{"formula": "Sc3TiN4", "sg": "Cmmm", "xc": "AM05", "density of states within about 0.2 eV of the Fermi level [states/eV per atom]": 0.181}
{"formula": "cupric oxide", "sg": "P4_2/mmc", "case": "(100) in-plane biaxial strain of +1.5%", "xc": "r²SCAN", "density of states within about 0.2 eV of the Fermi level [states/eV per atom]": 0.563, "mean Fermi velocity [10⁵ m/s]": 2.895, "energy relative to the unstrained cell [meV/atom]": 4.904, "mean in-plane stress, positive in tension [GPa]": 4.785}
{"formula": "NbPt2Se4Te2", "sg": "C2/m", "case": "cell parameters taken from VPt2Se4Te2", "xc": "rVV10", "density of states within about 0.2 eV of the Fermi level [states/eV per atom]": 0.818}
{"formula": "Zr2Tl", "sg": "I4/mmm", "xc": "rSCAN", "density of states within about 0.2 eV of the Fermi level [states/eV per atom]": 0.742, "mean Fermi velocity [10⁵ m/s]": 3.602}
{"formula": "RhPt3", "sg": "P4/mmm", "xc": "WC", "remark": "doubtful", "density of states within about 0.2 eV of the Fermi level [states/eV per atom]": 1.820}
{"formula": "KAg2SbSe4", "sg": "I-42m", "xc": "GGA-PBEsol", "density of states within about 0.2 eV of the Fermi level [states/eV per atom]": 0.034}
{"formula": "Hf2Ge", "sg": "I4/mcm", "case": "+1% uniaxial strain along [110]", "xc": "HSE", "density of states within about 0.2 eV of the Fermi level [states/eV per atom]": 0.338, "energy relative to the unstrained cell [meV/atom]": 1.137, "uniaxial stress, positive in tension [GPa]": 2.106}
{"formula": "MgAgZn", "sg": "P-6m2", "xc": "HSE", "density of states within about 0.2 eV of the Fermi level [states/eV per atom]": 0.253, "mean Fermi velocity [10⁵ m/s]": 11.39, "shear modulus (Hill average) [GPa]": 32.45, "Young's modulus (Hill average) [GPa]": 83.28, "elastic constant C11 [GPa]": 137.2, "elastic constant C12 [GPa]": 60.92}
{"formula": "MgCo3Al2", "sg": "P4/mmm", "xc": "HISS", "density of states within about 0.2 eV of the Fermi level [states/eV per atom]": 0.193}
{"formula": "InCu", "sg": "Pmma", "xc": "AM05", "density of states within about 0.2 eV of the Fermi level [states/eV per atom]": 0.270, "mean Fermi velocity [10⁵ m/s]": 9.858}
{"formula": "Ca2YMg3", "sg": "P4/mmm", "xc": "GGA-PBEsol", "density of states within about 0.2 eV of the Fermi level [states/eV per atom]": 1.050, "shear modulus (Hill average) [GPa]": 15.74, "Young's modulus (Hill average) [GPa]": 40.39, "elastic constant C11 [GPa]": 39.40, "elastic constant C12 [GPa]": 26.68, "elastic constant C13 [GPa]": 27.33}
{"formula": "Al5N2As2Sb", "sg": "R3m", "xc": "r2SCAN+rVV10", "remark": "doubtful", "density of states within about 0.2 eV of the Fermi level [states/eV per atom]": 0.175}
{"formula": "ordered SrMgSi0.5Ge0.5", "sg": "P4mm", "case": "-1.5% [110] uniaxial strain", "xc": "optB88-vdW", "density of states within about 0.2 eV of the Fermi level [states/eV per atom]": 0.108, "energy relative to the unstrained cell [meV/atom]": 1.531, "uniaxial stress, positive in tension [GPa]": -1.183}
{"formula": "W6IrAl", "sg": "Pm-3", "xc": "MS-B86bl", "density of states within about 0.2 eV of the Fermi level [states/eV per atom]": 0.819}
{"formula": "Zr3RhGa3Ge2", "sg": "P-62m", "xc": "r²SCAN", "density of states within about 0.2 eV of the Fermi level [states/eV per atom]": 0.705}
{"formula": "Sc2Ni2Zn", "sg": "Immm", "xc": "GGA-PBEsol", "density of states within about 0.2 eV of the Fermi level [states/eV per atom]": 0.638, "shear modulus (Hill average) [GPa]": 45.36, "Young's modulus (Hill average) [GPa]": 120.6, "Drude plasma energy (mean over directions) [eV]": 4.140, "resistivity times mean free path, ρλ (mean over directions) [10⁻¹⁶ Ω m²]": 12.33, "Poisson's ratio (Hill average)": 0.329}
{"formula": "copper selenophosphate", "sg": "P-43m", "case": "(001) plane strained biaxially by +1%, remaining dimensions unchanged", "xc": "LDA", "density of states within about 0.2 eV of the Fermi level [states/eV per atom]": 0.394}
{"formula": "Cu2Sb-type manganese aluminum germanide", "sg": "P4/nmm", "case": "(110) in-plane biaxial strain of -2%", "xc": "HSE", "density of states within about 0.2 eV of the Fermi level [states/eV per atom]": 0.283, "spin polarisation near the Fermi level [%]": -26.14, "largest spin moment on one atom [μB]": 3.772, "observed": "unstrained MnAlGe (Cu2Sb type, P4/nmm): ordered moment = 1.7 μB (for Mn, M(I) site)"}
{"formula": "In3N2As", "sg": "P3m1", "xc": "MS2", "density of states within about 0.2 eV of the Fermi level [states/eV per atom]": 0.148}
{"formula": "ordered Sn0.5Ge0.25Si0.25", "sg": "Pmm2", "case": "-0.75% [010] uniaxial strain", "xc": "GGA-PBEsol", "density of states within about 0.2 eV of the Fermi level [states/eV per atom]": 0.071, "energy relative to the unstrained cell [meV/atom]": 0.442, "uniaxial stress, positive in tension [GPa]": -0.645}
{"formula": "TaAl", "sg": "Cmmm", "xc": "WC", "density of states within about 0.2 eV of the Fermi level [states/eV per atom]": 0.361, "mean Fermi velocity [10⁵ m/s]": 5.725, "Drude plasma energy (mean over directions) [eV]": 5.090, "resistivity times mean free path, ρλ (mean over directions) [10⁻¹⁶ Ω m²]": 13.98}
{"formula": "ordered Ti0.2Zr0.8", "sg": "I4/m", "xc": "TM", "density of states within about 0.2 eV of the Fermi level [states/eV per atom]": 1.484}
{"formula": "Hf2PdCu", "sg": "P4/mmm", "xc": "HSE", "density of states within about 0.2 eV of the Fermi level [states/eV per atom]": 0.644, "mean Fermi velocity [10⁵ m/s]": 3.842}
{"formula": "TaNb4Mo", "sg": "Cmmm", "case": "-1% [100] uniaxial strain", "xc": "vdW-DF3-opt2", "density of states within about 0.2 eV of the Fermi level [states/eV per atom]": 1.214}
{"formula": "PdNiP", "sg": "P-62m", "xc": "optPBE-vdW", "density of states within about 0.2 eV of the Fermi level [states/eV per atom]": 0.677}
{"formula": "Au2AgNiIn2", "sg": "C2", "case": "(010) in-plane biaxial strain of +3%", "xc": "r²SCAN", "density of states within about 0.2 eV of the Fermi level [states/eV per atom]": 0.401, "energy relative to the unstrained cell [meV/atom]": 8.760, "mean in-plane stress, positive in tension [GPa]": 1.847}
{"formula": "NbRu5Al4", "sg": "P4/mmm", "xc": "TPSS", "density of states within about 0.2 eV of the Fermi level [states/eV per atom]": 0.622}
{"formula": "fluorite-type cobalt disilicide", "case": "(110) in-plane biaxial strain of +2%", "xc": "r2SCAN+rVV10", "density of states within about 0.2 eV of the Fermi level [states/eV per atom]": 0.335, "mean Fermi velocity [10⁵ m/s]": 7.551, "Drude plasma energy (mean over directions) [eV]": 6.449, "resistivity times mean free path, ρλ (mean over directions) [10⁻¹⁶ Ω m²]": 9.458, "energy relative to the unstrained cell [meV/atom]": 9.787, "mean in-plane stress, positive in tension [GPa]": 5.766, "observed": "unstrained CoSi2 (Fm-3m): plasma energy = 5.8 eV (optical)"}
{"formula": "YAu2Si2", "sg": "I4/mmm", "case": "cell parameters taken from YCu2Si2", "xc": "BEEF-vdW", "density of states within about 0.2 eV of the Fermi level [states/eV per atom]": 0.192}
{"formula": "platinum monoboride", "sg": "P6_3/mmc", "xc": "r²SCAN", "density of states within about 0.2 eV of the Fermi level [states/eV per atom]": 0.477, "mean Fermi velocity [10⁵ m/s]": 5.720}
{"formula": "ordered K0.5Li0.5BeSb", "sg": "P-3m1", "case": "cell parameters taken from KLiBe2As2", "xc": "GGA-PBEsol", "density of states within about 0.2 eV of the Fermi level [states/eV per atom]": 0.088}
{"formula": "Ag2Zn", "sg": "I4/mmm", "case": "(100) plane strained biaxially by +2.4%, remaining dimensions unchanged", "xc": "HSE12s", "density of states within about 0.2 eV of the Fermi level [states/eV per atom]": 0.246, "mean Fermi velocity [10⁵ m/s]": 13.38, "energy relative to the unstrained cell [meV/atom]": 9.881, "mean in-plane stress, positive in tension [GPa]": 3.638}